{"formula": "NScZr", "sg": "P3m1", "case": "P incorporated on the N sublattice (P_{N}), substituted fraction x = 1/9", "xc": "PBEsol", "substitutional energy [eV]": 1.87}
{"formula": "Pd3NiSe6", "sg": "R3", "case": "Br substituting for Se (site 1 of 2), 1 in 24", "xc": "mBEEF", "remark": "doubtful: it includes the strain energy of another functional's geometry", "substitutional energy [eV]": 0.19}
{"formula": "Bi2InO6Sc", "sg": "R3", "case": "Pb incorporated on the Bi sublattice (Pb_{Bi}) (site 2 of 2), substituted fraction x = 1/8", "xc": "LDA", "remark": "doubtful: it includes the strain energy of another functional's geometry", "substitutional energy [eV]": 0.81}
{"formula": "Ag4Ba2Bi3Sb", "sg": "C222", "case": "Ge incorporated on the Bi sublattice (Ge_{Bi}) (5-fold site), substituted fraction x = 1/9", "xc": "PET-OMat-S (machine-learned potential)", "substitutional energy [eV]": 0.13}
{"formula": "CdO3SnZn", "sg": "P2_1/m", "case": "Ga incorporated on the Zn sublattice (Ga_{Zn}), substituted fraction x = 1/4", "xc": "HSE06+D3(BJ)", "remark": "doubtful: it includes the strain energy of another functional's geometry", "substitutional energy [eV]": -0.11}
{"formula": "pavonite (AgBi3S5)", "case": "Sb incorporated on the Bi sublattice (Sb_{Bi}) (site 1 of 3), substituted fraction x = 1/18", "xc": "PBEsol", "substitutional energy [eV]": 0.31}
{"formula": "SSeTa", "case": "Cl incorporated on the S sublattice (Cl_{S}) in a sheet, substituted fraction x = 1/12", "xc": "LDA", "remark": "doubtful: it includes the strain energy of another functional's geometry", "substitutional energy [eV]": -0.77}
{"formula": "Al5W", "sg": "P6_322", "case": "Li incorporated on the W sublattice (Li_{W}), substituted fraction x = 1/8", "xc": "PBEsol", "remark": "doubtful", "substitutional energy [eV]": 1.48}
{"formula": "B4Nb3", "sg": "C2/m", "case": "Ti incorporated on the Nb sublattice (Ti_{Nb}) (7-fold site), substituted fraction x = 1/15", "xc": "r²SCAN+SOC", "remark": "doubtful: it includes the strain energy of another functional's geometry", "substitutional energy [eV]": -0.59}
{"formula": "Ag4Cu5", "sg": "Cm", "case": "Pd incorporated on the Cu sublattice (Pd_{Cu}) (site 2 of 5), substituted fraction x = 1/20", "xc": "PET-OMat-S (machine-learned potential)", "substitutional energy [eV]": -0.45}
{"formula": "Cr2Ta", "sg": "Fd-3m", "case": "Ag incorporated on the Ta sublattice (Ag_{Ta}), substituted fraction x = 1/8", "xc": "r2SCAN", "substitutional energy [eV]": 2.19}
{"formula": "AgCKO3", "sg": "Ibca", "case": "Ga incorporated on the C sublattice (Ga_{C}), substituted fraction x = 1/4", "xc": "r2SCAN", "substitutional energy [eV]": 2.58}
{"formula": "GaLa5Ru2", "sg": "Fmmm", "case": "Pb incorporated on the Ga sublattice (Pb_{Ga}), substituted fraction x = 1/4", "xc": "rev-vdW-DF2", "remark": "doubtful: it includes the strain energy of another functional's geometry", "substitutional energy [eV]": -0.18}
{"formula": "Pd2Si", "sg": "P4/nmm", "case": "Al substituting for Si, 1 in 8", "xc": "vdW-DF2", "remark": "doubtful: it includes the strain energy of another functional's geometry", "substitutional energy [eV]": -1.17}
{"formula": "CaGeSr", "sg": "P31m", "case": "La incorporated on the Sr sublattice (La_{Sr}), substituted fraction x = 1/9", "xc": "SevenNet-l3i5 (machine-learned potential)", "substitutional energy [eV]": -0.23}
{"formula": "BPd3", "sg": "Pnma", "case": "Ag incorporated on the Pd sublattice (Ag_{Pd}) (13-fold site), substituted fraction x = 1/24", "xc": "PET-OMat-S (machine-learned potential)", "substitutional energy [eV]": 0.65}
{"formula": "ordered Ge0.5Si0.5O2", "sg": "Cmmm", "case": "P incorporated on the O sublattice (P_{O}) (next to 2 Ge and 1 Si), substituted fraction x = 1/32", "xc": "SevenNet-0+D3(BJ) (machine-learned potential)", "substitutional energy [eV]": 7.36}
{"formula": "CaCo2PSi", "sg": "I4mm", "case": "Ru incorporated on the Co sublattice (Ru_{Co}), substituted fraction x = 1/10", "xc": "SevenNet-0 (machine-learned potential)", "substitutional energy [eV]": -0.06}
{"formula": "Ge5NbSi3Ti3", "sg": "P2", "case": "Cu incorporated on the Ge sublattice (Cu_{Ge}) (next to 4 Ge, 1 Nb, 5 Si and 4 Ti), substituted fraction x = 1/15", "xc": "PET-OMAD-S (machine-learned potential)", "substitutional energy [eV]": 0.87}
{"formula": "ordered Mg0.5Cd0.5S", "sg": "P-4m2", "case": "Zn incorporated on the Mg sublattice (Zn_{Mg}), substituted fraction x = 1/8", "xc": "PBEsol", "substitutional energy [eV]": 1.26}
{"formula": "AlAs4GaIn2", "sg": "Pm", "case": "Te incorporated on the As sublattice (Te_{As}) (next to 1 Ga and 3 In), substituted fraction x = 1/16", "xc": "LDA", "remark": "doubtful: it includes the strain energy of another functional's geometry", "substitutional energy [eV]": 0.66}
{"formula": "Al5As8Ga2In", "sg": "Cm", "case": "B incorporated on the Al sublattice (B_{Al}) (site 1 of 5), substituted fraction x = 1/10", "xc": "HSE06", "remark": "doubtful: it includes the strain energy of another functional's geometry", "substitutional energy [eV]": 2.42}
{"formula": "Mo2IrCo", "sg": "P4/mmm", "case": "Ni substituting for Co, 1 in 8", "xc": "BEEF-vdW", "remark": "doubtful: it includes the strain energy of another functional's geometry", "substitutional energy [eV]": -0.07}
{"formula": "Chevrel-phase Mo6S8Tl", "case": "Cl incorporated on the S sublattice (Cl_{S}) (3-fold site), substituted fraction x = 1/16", "xc": "PBEsol", "substitutional energy [eV]": -0.26}
{"formula": "In6P2As3Sb", "sg": "C2", "case": "Se substituting for P (site 1 of 2), 1 in 6", "xc": "PET-MAD-S 1.6 (machine-learned potential)", "substitutional energy [eV]": -0.61}
{"formula": "Sr2HfTiO6", "sg": "C2/m", "case": "In substituting for Ti, 1 in 4", "xc": "MACE-MPA-0 (machine-learned potential)", "substitutional energy [eV]": 6.08}
{"formula": "GaO8Pt3", "sg": "R-3m", "case": "Si incorporated on the Ga sublattice (Si_{Ga}), substituted fraction x = 1/4", "xc": "r²SCAN+rVV10", "substitutional energy [eV]": -3.31}
{"formula": "Al5La3Ni", "sg": "P31m", "case": "Sn incorporated on the Al sublattice (Sn_{Al}) (9-fold site), substituted fraction x = 1/15", "xc": "SevenNet-l3i5 (machine-learned potential)", "substitutional energy [eV]": -0.55}
{"formula": "Al2Cu2NiPtTi2", "sg": "P-4m2", "case": "W incorporated on the Ti sublattice (W_{Ti}), substituted fraction x = 1/8", "xc": "PBEsol", "substitutional energy [eV]": 1.97}
{"formula": "α-GaTe", "case": "In incorporated on the Te sublattice (In_{Te}) (site 3 of 3), substituted fraction x = 1/18", "xc": "HSE06+D3(BJ)", "remark": "doubtful: it includes the strain energy of another functional's geometry", "substitutional energy [eV]": 2.86}
{"formula": "Ba3Nb2O9Sr", "sg": "P-3m1", "case": "Rb incorporated on the Ba sublattice (Rb_{Ba}) (12-fold site), substituted fraction x = 1/9", "xc": "SevenNet-0+D3(BJ) (machine-learned potential)", "substitutional energy [eV]": 3.58}
{"formula": "H3Pu", "sg": "P6_3/mmc", "case": "Y incorporated on the Pu sublattice (Y_{Pu}), substituted fraction x = 1/6", "xc": "MACE-MPA-0 (machine-learned potential)", "remark": "not the ground state", "substitutional energy [eV]": -0.75}